Within DFT (PBE), PtNiTbGe (space group No. 33) is found to have an E_f of -0.83 eV atom⁻¹.
LaPtIn4 (space group Pmma) was studied in DFT (r2SCAN), where its E_f equals -0.59 eV atom⁻¹.
Within DFT (PBE), BaGeN2 (space group Cmce) is found to have an E_f of -0.49 eV atom⁻¹.
Within r2SCAN+rVV10, KNaTeO₃·3H₂O (space group No. 159) is found to have an E_f of -1.33 eV atom⁻¹.
EuGd2Se4 (space group I-42d) was studied in DFT (PBE), where its E_f equals -1.95 eV atom⁻¹.
ZnS₂O₇ (space group No. 5) was studied in DFT (r2SCAN), where its E_f equals -1.38 eV atom⁻¹.
Gd₂BaO₄ (space group No. 62) was studied in hybrid DFT (HSE06), where its E_f equals -3.29 eV atom⁻¹.
Within r2SCAN0, akimotoite (MgSiO₃) (space group No. 148) is found to have an E_f of -3.02 eV atom⁻¹. Experiment gives it a formation enthalpy of -1490 kJ/mol, or -3.0875 eV/atom (ilmenite, 298 K).
Within r2SCAN+rVV10, GaRbGe₂S₆ (space group No. 1) is found to have an E_f of -0.79 eV atom⁻¹.
Within DFT (r2SCAN), TaTiC₂ (space group No. 194) is found to have an E_f of -0.81 eV atom⁻¹.
Hf₆Sc₂Lu (space group No. 160) was studied in DFT (PBEsol), where its E_f equals 0.03 eV atom⁻¹.
NiLiF₃ (space group No. 62) was studied in DFT (r2SCAN), where its E_f equals -2.60 eV atom⁻¹.
Within hybrid DFT (HSE06), CaB2O4 (space group Pbcn) is found to have an E_f of -2.81 eV atom⁻¹. In the lab, CaB2O4 (Pbcn) shows a formation enthalpy of -2077 kJ/mol, or -3.075 eV/atom (298 K).
Within DFT (r2SCAN), Cu₂Ti₂ScP₄ (space group No. 164) (NM calculation) is found to have an E_f of -0.96 eV atom⁻¹.
Within DFT (r2SCAN), PtYSi₃ (space group No. 65) is found to have an E_f of -0.80 eV atom⁻¹.
Within DFT (r2SCAN), Cd₃Bi₂O₆ (space group No. 2) is found to have an E_f of -1.18 eV atom⁻¹.
Within DFT (PBE), Be₅O₂N₂ (space group No. 115) is found to have an E_f of -1.70 eV atom⁻¹.
Within DFT (r2SCAN), PdNiFe₂ (space group No. 47) is found to have an E_f of -0.09 eV atom⁻¹.
Within r2SCAN+U, NiKO₂ (space group No. 12) is found to have an E_f of -1.25 eV atom⁻¹.
Within DFT (PBEsol), Pb₂Gd₂La₄C (space group No. 139) is found to have an E_f of -0.44 eV atom⁻¹.
MgNi₂B₂O₆ (space group No. 34) was studied in r2SCAN+U, where its E_f equals -2.26 eV atom⁻¹.
Tl2Cu2HfSe4 (space group C222) was studied in r2SCAN+rVV10, where its E_f equals -0.72 eV atom⁻¹.
Within r2SCAN+rVV10, PtNaRbC₂ (space group No. 11) is found to have an E_f of -0.09 eV atom⁻¹.
Fe₂CoNiSe₈ (space group No. 3) was studied in r2SCAN+rVV10, where its E_f equals -0.33 eV atom⁻¹.